Computed values

Within r2SCAN ΔSCF on r2SCAN+rVV10 geometries, a surface Hf atom (bonded to 5 O, and to Cl of the adsorbate; 1.7 Å below the adsorbate-free surface's top heavy atom) beside reacted SiMe3Cl (split into C3H9Si (on O) and Cl (on Hf)) on bare a-HfO2 surface (coverage 0.84 × 10¹⁴ cm⁻²) (remark: its lab check passed, but had no case like this; one small patch, and a learned potential made the glass; its calibration, in a metal, may not carry over; other products may be lower; less sure for a transition metal in a compound) is found to have an E_B(Hf 4f7/2) (adsorbate-free surface E_vac = 0, calibrated to one experimental line) of 22.03 eV.